According to HSE06, V_{O}–Ti_{Zr} in monoclinic zirconium oxide (P21/c) (charge +1, spin 1/2, on the O site with 3 Zr at a mean 2.09 Å, about C1 symmetry, nucleus: Zr with 6 O at 2.00 to 2.25 Å, 3.59 Å from the atom with the most spin) (remark: hardly checked against measurements for such a metal; the isotropic part is numerically unsure by about 3 MHz; the isotropic part lacks core polarization) has an isotropic hyperfine parameter a for zirconium-91 of 5.25 MHz.